Task: estimate the MS2 result for a free-standing 2D crystal of PbSe.
Answer: ionization potential 4.42 eV

Q: What does LDA give for a sheet of ZrTiSnS6 (on the lattice of ZrTiSnSe6) (remark: doubtful)?
A: The ionization potential is 6.70 eV.

Q: What does r²SCAN give for a free-standing 2D crystal of SnO (+1.2% uniaxial strain along a shortest lattice vector)?
A: The ionization potential is 5.68 eV.

Task: estimate the LDA result for a sheet of HfSSe (remark: doubtful).
Answer: ionization potential 5.79 eV

Task: estimate the WC result for a free-standing 2D crystal of BiInSeTe$_2$ (remark: doubtful).
Answer: ionization potential 5.47 eV

Q: What does HSE06@PBE give for a free-standing 2D crystal of SnSSe (+1.2% biaxial strain in its plane) (remark: doubtful)?
A: The ionization potential is 6.59 eV.

Task: estimate the GGA-PBE result for a sheet of MoTe2 (-0.5% biaxial strain in its plane).
Answer: ionization potential 4.81 eV

Task: estimate the HSE06 result for a free-standing 2D crystal of InGaSSe.
Answer: ionization potential 6.25 eV